We ran PBEsol on a two-dimensional crystal of W2TaS5Se (remark: doubtful) and found that its work function Φ is 5.51 eV.

When CdSnN2 (space group R3m) (on the lattice of ZnSnN2) is calculated with PBE, the electronic density of states near the Fermi level (within about 0.2 eV) is 0.143 states/eV per atom.

We ran PBEsol on SrCaCd4Bi4 (space group P2/m, #10) and found that its unit cell dimension a is 7.718 angstrom, its lattice parameter b is 4.805 angstrom, its lattice constant c is 8.276 angstrom, its ρ is 7.646 g/cm³, its average nearest-neighbor distance is 3.018 angstrom and its angle β between the conventional lattice vectors a and c is 90.19 °.

When HfZrTi2O8 (space group Cm, #8) (-3% uniaxial strain along [010]) is calculated with PBEsol, the strain energy is 7.655 meV per atom and the σ (uniaxial, tension positive) is -6.012 GPa.

We ran PBE on SiO2 (silica) (space group P6322, #182) and found that its mean high-frequency relative permittivity is 2.147, its long-wavelength index of refraction (isotropic average) is 1.465 and its n_e − n_o is 0.007. As measured, SiO2 (amorphous, fused silica glass) has a refractive index of 1.458 (at 589 nm). As measured, SiO2 (phase not stated) has an electronic permittivity of 2.3 (square of refractive index). As measured, SiO2 (quartz, P3121) has a size of the birefringence of 0.009 (approximate value).

We ran PBE on Au2BiSbS4 (space group Cc, #9) and found that its V/N is 34.0 Å³ per atom.

We ran rigid-ion Morse (force field) on ZrGeSi2O8 (space group I-4, #82) and found that its softest optical mode frequency at q = 0 (negative if unstable) is -63.43 1/cm.

We ran PBEsol on CoCu (space group P4/mmm, #123) and found that its magnetization M is 0.83 Bohr magnetons per atom.

We ran PBE on a sheet of ZrSnS4 (on the lattice of TiSnS4) and found that its average nearest-neighbor distance is 2.545 angstrom, its vertical height h between the lowest and highest atoms is 3.043 angstrom and its mean distance d_avg of the 6 nearest atoms from the Zr site is 2.566 angstrom.

We ran PBE+D3(BJ) on TiCl2 (titanium dichloride) (space group P-3m1, #164) and found that its V/N is 19.0 Å³ per atom.

We ran PBEsol on C15 ZrFe2 (space group Fd-3m, #227) (-2.25% uniaxial strain along [110], other dimensions held) (remark: doubtful) and found that its strain energy is 7.077 meV per atom.

When a sheet of GeBi2Te4 (+1.5% biaxial strain in its plane) is calculated with LDA (remark: doubtful), the conduction band minimum below the vacuum level is 5.29 eV.

When Fe3Co5 (space group Pmm2) (-1.5% uniaxial strain along [001]) is calculated with MACE-MPA-0 (machine-learned potential), the V/N is 11.5 Å³ per atom.

We ran Stillinger-Weber (force field) on a sheet of MoSSe (+1.2% biaxial strain in its plane) and found that its softest optical mode frequency at q = 0 (negative if unstable) is 124.2 1/cm.

When SmMn2Si2 (space group I4/mmm) (-3% biaxial strain in the (001) plane, other dimensions held) is calculated with LDA, the electronic density of states near the Fermi level (within about 0.2 eV) is 2.340 states/eV per atom, the spin polarization near the Fermi level is 81.01 % and the maximum local spin moment is 5.359 μB.

We ran PBE on Sn4Pb4C5Ge3 (space group P3m1, #156) (remark: doubtful: it includes the strain energy of another functional's geometry) and found that its formation energy is 0.93 eV/atom.